Computed values

crystal  system  theory  remark  lower bound on log10 of the oxidized Ru:SiO₂ uptake-rate ratio at 150 °C  upper limit of log10 of the uptake rate on oxidized Ru over that on SiO₂ at 150 °C
disordered RuO₂ layer on an Ru(0001) substrate, with 3.8 OH per nm² as a model of ruthenium's native oxide, versus an amorphous SiO₂ surface with 4.1 OH per nm²  initial uptake of dichlorobis(cyclopentadienyl)hafnium with no inhibitor, precursor at 10 Pa  transition-state theory on optB88-vdW//r2SCAN+rVV10 (no better than guessing on published processes)  r2SCAN+rVV10 missed its lab check on sticking probabilities; first steps on ideal surfaces, not a film's selectivity; one patch of a glass that a learned potential made; the limits are for a further step that takes 1 s or no time; the reference surface relaxed to a lower form; the slab has a lower form; this approach missed its lab check on selectivity; uptake on SiO2 may be too low  0.0  1.1